DFT results

1. tetragonal HfCuP2 (space group P4/nmm): r²SCAN mean atomic volume 15 Å³ per atom
2. orthorhombic Ga2CuAsSeS (space group C2221): PBEsol mean atomic volume 21 Å³ per atom